Computed values

zinc aluminum telluride (ZnAl$_2$Te$_4$) (I$\bar{4}$, #82); Boltzmann equation in r2SCAN; wave-like tunneling fraction of the lattice thermal conductivity at 300 K from the Boltzmann transport equation with r2SCAN: 0.59 %; max-to-min anisotropy ratio of the phonon thermal conductivity at 300 K from r²SCAN BTE calculations: 1.09; smallest eigenvalue of the κ$_L$ tensor at 300 K (r2SCAN-BTE): 6.02 W m⁻¹ K⁻¹; mean fractional phonon linewidth at T = 300 K from r²SCAN Boltzmann transport calculations: 0.73 %; r2SCAN BTE lattice thermal conductivity at 300 K, averaged over x, y and z: 6.21 W m⁻¹ K⁻¹; r2SCAN orientationally averaged lattice thermal conductivity κ$_{lat}$ for 20 nm grains at 300 K: 1.6 W m⁻¹ K⁻¹
Ta6Fe7 (R-3m); r2SCAN+rVV10, from the Fermi surface; direction-averaged plasma frequency: 2.19 eV
cubic barium tin oxide (Pm$\bar{3}$m, #221), temperature: 300, mass of: Ba, mass: 40.0; Boltzmann equation in r2SCAN, with Ba's mass set to 40; share of κ$_{lat}$ due to interband phonon tunnelling at 300 K (r2SCAN, Boltzmann equation, mass substitution on one element): 2.54 %; Γ$_{4ph}$/Γ$_{total}$ of heat-carrying phonons at 300 K (r2SCAN, BTE, mass of one element changed): 13.8 %; phonon MFP at 50% κ$_L$ accumulation at 300 K from the r2SCAN BTE with the atomic mass of one element modified: 22.6 nm; lattice thermal conductivity along the a axis at 300 K from the Boltzmann transport equation in r2SCAN with the atomic mass of one element changed: 11.26 W m⁻¹ K⁻¹; κ$_L$ along b at 300 K (r2SCAN, phonon BTE, modified mass for one element): 11.26 W m⁻¹ K⁻¹; κ$_L$ along c at 300 K (r2SCAN BTE, mass of one atomic species changed): 11.26 W m⁻¹ K⁻¹
In1 O1 Sc3 (Pm$\bar{3}$m, #221); r2SCAN+rVV10; formation energy: -1.65 eV/atom
Co1 Mg4 Y9 (P6$_3$/mmc, #194); r2SCAN; shear modulus G: 25 GPa; elastic modulus: 64 GPa
LiEuSn (P-6m2); r2SCAN; mean atomic volume: 26.5 Å3/atom
wurtzite magnesium telluride (P6$_3$mc, #186); G₀W₀@r2SCAN, with spin-orbit coupling where it matters, averaged at 300 K, over all directions; direction-averaged hole mass from G0W0: 0.95 m_0
Ga1 Sc5 Te4 (I4/m, #87); r2SCAN+rVV10; calculated density: 5.45 g/cc; signed distance to the hull of all other phases (positive above): 35 meV atom⁻¹; cohesive energy of the solid: 4.60 eV/atom; DOS at E$_F$: 0.44 per eV per atom
Co1 La4 Ni1 (P2$_1$/m, #11); r2SCAN; calculated density: 6.39 g/cc; signed distance to the hull of all other phases (positive above): 59 meV atom⁻¹; cohesive energy of the solid: 4.26 eV/atom; DOS at E$_F$: 0.83 per eV per atom
marcasite iron disulphide; r2SCAN+rVV10; formation energy: -0.57 eV/atom [expt.: formation enthalpy = -169.4 kJ/mol (marcasite, 298 K)]
PdAuSb2 (P-3m1); Meep, on r2SCAN; wire-grid polarisation extinction ratio for 248 nm light: 22.8 dB; transmittance of the wire-grid polariser at a wavelength of 248 nm: 44 %
ScV2O4 (I41/amd); r2SCAN+U, with independent particles; k (film, λ = 365 nm): 0.43; refractive index n of the film at 365 nm: 2.38
Ge1 Ta1 (Pnma, #62); r2SCAN; shear modulus G: 54 GPa; elastic modulus: 148 GPa
Ag2 Cd1 Ge1 S1 Se3 (Cm, #8); r2SCAN+rVV10; bulk modulus B: 53 GPa
Mo9O26 (P2/c); r2SCAN+U; bulk modulus B: 99 GPa
O5 Sc1 Ti2 (Cmcm, #63); r2SCAN; magnetic moment per atom: 0.00 μB/atom